Crystal, Case, Theory, Remark, Result
"Mo(110), with half a layer of O in threefold hollows (2×1)", "Ru atom (bonded to 7 C) of intact adsorbed tricarbonyl(2,3-dimethylbutadiene)ruthenium, coverage 0.89 per nm²", PBEsol ΔSCF on r2SCAN+rVV10 geometries, "its lab check passed, but had no case like this; its calibration, in a metal, may not carry over; at best metastable, as a reacted form is lower; less sure for a transition metal in a compound", binding energy Eb of the ruthenium 3d5/2 level with respect to the Fermi energy after calibration to one experimental line 280.57 eV
bare Ru(0001), "surface Ru atom (bonded to 9 Ru, and to O of the adsorbate; level with the adsorbate-free surface's top heavy atom; one of 2 alike) beside intact adsorbed acetylacetone (enol), coverage 0.99 per nm²", RPBE ΔSCF on r2SCAN+rVV10 geometries, "its lab check passed, but had no case like this", binding energy Eb of the ruthenium 3d5/2 level with respect to the Fermi energy after calibration to one experimental line 279.81 eV; ruthenium 3d5/2 core-electron binding energy shift (ΔCEBE) from the same level in the substrate -0.18 eV
clean (110) surface of RuAl, "surface Ru atom (bonded to 6 Al and 4 Ru, and to 2 C of the adsorbate; 0.2 Å above the adsorbate-free surface's top heavy atom; one of 2 alike) beside intact adsorbed (benzene)(1,3-cyclohexadiene)ruthenium, coverage 1.00 × 10¹⁴ cm⁻²", r2SCAN ΔSCF on r2SCAN+rVV10 geometries, "its lab check passed, but had no case like this; partly dissociated, with a bond stretched by over 18%; its calibration, in a metal, may not carry over; at best metastable, as a reacted form is lower", binding energy Eb of the ruthenium 3d5/2 level with respect to the Fermi energy after calibration to one experimental line 279.16 eV
α-cristobalite SiO2(101) slab with single (Q3) silanols at a coverage of 4.9 nm⁻², "Ru atom (in HRu; bonded to H, and to 3 O of the surface) of the adsorbed product of the step O-Ru(C5H5)* + H2 → O-RuH* + CpH (earlier: RuCp2 binds at O-H and loses Cp as CpH), coverage 0.61 × 10¹⁴ cm⁻²", r2SCAN ΔSCF on r2SCAN+rVV10 geometries, "its lab check passed, but had no case like this; its calibration, in a metal, may not carry over; the product may have lower forms; about the mean of a spin-split line; less sure for a transition metal in a compound", Ru 3d5/2 XPS binding energy referred to the vacuum level of the surface before adsorption and calibrated to a single measured peak 286.43 eV